DFT results

| crystal | symmetry | system | functional | E_vac − E_VBM [eV] | lab value |
|---|---|---|---|---|---|
| CsMn4AsS3 | Cmcm | (010) surface | r²SCAN | 5.88 | - |
| Th3Sb3As (11-20) surface | R3c, #161 | - | r2SCAN+rVV10 | 4.84 | - |
| TlSbS2 (10-14) surface | R-3m, #166 | - | r2SCAN+rVV10 | 4.36 | - |
| Bi2Mg10Te7 | P21 | (100) surface | r2SCAN+rVV10 | 5.35 | - |
| Mn5O8 | C2/m | (100) surface | r²SCAN | 4.36 | - |
| Ga6MgGeAs8 (110) surface | F-43m, #216 | - | r²SCAN | 4.90 | - |
| Sr2MgMn2P2O2 | I4/mmm | (103) surface | r²SCAN | 3.05 | - |
| Be2As2O7 | P-1 | (010) surface | r²SCAN | 8.73 | - |
| Be8BC2N | P4/mmm | (111) surface | r²SCAN | 3.56 | - |
| Zr5P10O28F14 (100) surface | C2/m, #12 | - | r2SCAN+rVV10 | 8.16 | - |
| NaHF2 (01-12) surface | R-3m, #166 | - | r²SCAN | 8.72 | - |
| MgB4O7 (110) surface | Pmn2_1, #31 | - | r2SCAN+rVV10 | 6.96 | - |
| Al2Sr2SiO7 (101) surface | P2_1, #4 | - | r²SCAN | 5.32 | - |
| ReNbBiO6 (110) surface | Pna2_1, #33 | - | r²SCAN | 4.38 | - |
| BeNa2O2 (010) surface | Ibam, #72 | - | r²SCAN | 3.23 | - |
| cubic Cs3Sb | Fm-3m | (111) surface | r2SCAN+rVV10 | 1.67 | Cs3Sb (phase not stated): ionisation energy 2.05 eV (intrinsic photoelectric threshold) |